According to r²SCAN, an O atom (bonded to 1 In, 1 Ga and 1 Zn; 3.59 Å from the defect) at interstitial H (charge +1; as a hydroxyl; nearest metals In at 2.6 Å, In at 2.7 Å, Ga at 2.7 Å, In at 2.8 Å and In at 3.0 Å) in amorphous In-Ga-Zn-O (In:Ga:Zn = 2:1:2) (remark: not checked against measurements; a learned potential made the glass; without the cell's charged background, about 0.2 eV higher per unit of positive charge; with the core hole its sign may differ) has an initial-state O 1s binding-energy shift (relative to its element's mean in the defect-free film) of -0.14 eV and an initial-state O 1s binding-energy shift (relative to the same atom without the defect) of 0.13 eV.
According to r²SCAN, an O atom (neighbours Ga at 1.78 Å (which has 3 O), Zn at 1.94 Å (4 O), Zn at 2.05 Å (4 O); 2.56 Å from the defect) at an O vacancy (charge +2; the missing O was bonded to 1 Ga and 2 Zn; nearest metals Zn at 2.1 Å, Zn at 2.1 Å, Ga at 2.5 Å, Zn at 2.9 Å and Zn at 3.3 Å) in amorphous Ga-Zn-O with Ga:Zn = 1:2 (remark: not checked against measurements; a learned potential made the glass; includes a lasting rearrangement of the glass; without the cell's charged background, about 0.2 eV higher per unit of positive charge; with the core hole its sign may differ) has an initial-state O 1s binding-energy shift (relative to its element's mean in the defect-free film) of 0.71 eV and an initial-state O 1s binding-energy shift (relative to the same atom without the defect) of 1.39 eV.
At the r²SCAN level, an O atom (bonded to 1 In and 3 Ga; 3.08 Å from the defect) at an O vacancy (charge 0; the missing O was bonded to 2 In and 1 Ga; nearest metals Ga at 1.5 Å, In at 2.4 Å, In at 2.5 Å, Zn at 2.9 Å and Ga at 2.9 Å) in amorphous In-Ga-Zn-O (In:Ga:Zn = 2:3:1) (remark: not checked against measurements; a learned potential made the glass; with the core hole its sign may differ) shows an initial-state O 1s binding-energy shift (relative to its element's mean in the defect-free film) of 0.29 eV and an initial-state O 1s binding-energy shift (relative to the same atom without the defect) of 0.09 eV.
According to r²SCAN, an O atom (bonded to 3 Ga; 3.20 Å from the defect) at interstitial H (charge +1; as a hydroxyl; nearest metals Zn at 2.4 Å, Ga at 2.6 Å, In at 2.7 Å, Ga at 2.9 Å and Ga at 3.3 Å) in amorphous In-Ga-Zn-O (In:Ga:Zn = 1:4:1) (remark: not checked against measurements; a learned potential made the glass; without the cell's charged background, about 0.2 eV higher per unit of positive charge; with the core hole its sign may differ) has an initial-state O 1s binding-energy shift (relative to its element's mean in the defect-free film) of 0.31 eV and an initial-state O 1s binding-energy shift (relative to the same atom without the defect) of -0.03 eV.
At the r²SCAN level, an O atom (bonded to 3 Ga; 2.64 Å from the defect) at an O vacancy holding two H (charge +2; as one H on metal and a hydroxyl; the missing O was bonded to 3 Ga; nearest metals Ga at 1.7 Å, Ga at 2.1 Å, Ga at 2.9 Å, Ga at 3.3 Å and Ga at 3.4 Å) in a-Ga2O3 (remark: not checked against measurements; a learned potential made the glass; without the cell's charged background, about 0.2 eV higher per unit of positive charge; with the core hole its sign may differ) shows an initial-state O 1s binding-energy shift (relative to its element's mean in the defect-free film) of 0.20 eV and an initial-state O 1s binding-energy shift (relative to the same atom without the defect) of 0.41 eV.
According to r²SCAN, an O atom (neighbours Zn at 1.90 Å (which has 4 O), Zn at 2.02 Å (3 O), In at 2.10 Å (6 O), In at 2.37 Å (4 O); 3.08 Å from the defect) at an O vacancy holding one H (charge -1; as H on metal; the missing O was bonded to 4 Zn; nearest metals Zn at 1.9 Å, Zn at 1.9 Å, Zn at 2.0 Å, Zn at 2.5 Å and In at 3.0 Å) in amorphous In-Zn-O with In:Zn = 1:5 (remark: not checked against measurements; a learned potential made the glass; it may ionize in a larger cell; metals trap two of the electrons, and in HSE06 such forms are almost never as stable as charge +1; without the cell's charged background, about 0.2 eV higher per unit of positive charge; with the core hole its sign may differ) has an initial-state O 1s binding-energy shift (relative to its element's mean in the defect-free film) of -0.54 eV and an initial-state O 1s binding-energy shift (relative to the same atom without the defect) of -0.50 eV.
According to r²SCAN, an O atom (neighbours Ga at 1.87 Å (which has 5 O), Ga at 1.89 Å (6 O), Ga at 1.99 Å (4 O); 3.58 Å from the defect) at interstitial H (charge -1; as H on metal; nearest metals Ga at 1.6 Å, Zn at 2.0 Å, Ga at 3.1 Å, Zn at 3.1 Å and Zn at 3.2 Å) in amorphous Ga-Zn-O with Ga:Zn = 5:1 (remark: not checked against measurements; a learned potential made the glass; usually not the lowest form at this charge; includes a lasting rearrangement of the glass; without the cell's charged background, about 0.2 eV higher per unit of positive charge; with the core hole its sign may differ) has an initial-state O 1s binding-energy shift (relative to its element's mean in the defect-free film) of -0.65 eV and an initial-state O 1s binding-energy shift (relative to the same atom without the defect) of -0.89 eV.
At the r²SCAN level, an O atom (bonded to 1 In and 2 Ga; 2.60 Å from the defect) at interstitial H (charge -1; as H on metal; nearest metals Ga at 1.6 Å, Ga at 1.7 Å, Ga at 2.7 Å, Ga at 3.1 Å and Ga at 3.1 Å) in amorphous In-Ga-O with In:Ga = 1:5 (remark: not checked against measurements; a learned potential made the glass; usually not the lowest form at this charge; without the cell's charged background, about 0.2 eV higher per unit of positive charge; with the core hole its sign may differ) shows an initial-state O 1s binding-energy shift (relative to its element's mean in the defect-free film) of -0.65 eV and an initial-state O 1s binding-energy shift (relative to the same atom without the defect) of -0.25 eV.
According to r²SCAN, an O atom (bonded to 4 In; 3.88 Å from the defect) at an O vacancy with one H 2.8 Å away (charge -1; as H on metal; the missing O was bonded to 4 In; the metals nearest to the vacant site are In at 1.7 Å, In at 2.0 Å, In at 2.2 Å, In at 2.4 Å and Ga at 3.4 Å) in amorphous In-Ga-Zn-O (In:Ga:Zn = 3:2:1) (remark: not checked against measurements; a learned potential made the glass; it may ionize in a larger cell; metals trap two of the electrons, and in HSE06 such forms are almost never as stable as charge +1; without the cell's charged background, about 0.2 eV higher per unit of positive charge; with the core hole its sign may differ) has an initial-state O 1s binding-energy shift (relative to its element's mean in the defect-free film) of -0.12 eV and an initial-state O 1s binding-energy shift (relative to the same atom without the defect) of -0.12 eV.
According to r²SCAN, an O atom (bonded to 2 Ga and 2 Zn; to 1 Ga and 2 Zn without the defect; 2.96 Å from the defect) at interstitial H (charge +1; as a hydroxyl; nearest metals Ga at 2.2 Å, Zn at 2.4 Å, Zn at 2.4 Å, Zn at 2.5 Å and In at 2.7 Å) in amorphous InGaZnO4 (cooled at 3 K/ps) (remark: not checked against measurements; a learned potential made the glass; without the cell's charged background, about 0.2 eV higher per unit of positive charge; with the core hole its sign may differ) has an initial-state O 1s binding-energy shift (relative to its element's mean in the defect-free film) of -0.12 eV and an initial-state O 1s binding-energy shift (relative to the same atom without the defect) of 0.10 eV.
At the r²SCAN level, an O atom (bonded to 2 In and 1 Ga; 3.81 Å from the defect) at interstitial H (charge +1; as a hydroxyl; nearest metals Ga at 2.5 Å, In at 2.6 Å, Ga at 2.7 Å, Ga at 2.8 Å and In at 3.2 Å) in amorphous In-Ga-O with In:Ga = 1:2 (remark: not checked against measurements; a learned potential made the glass; without the cell's charged background, about 0.2 eV higher per unit of positive charge; with the core hole its sign may differ) shows an initial-state O 1s binding-energy shift (relative to its element's mean in the defect-free film) of 0.19 eV and an initial-state O 1s binding-energy shift (relative to the same atom without the defect) of 0.14 eV.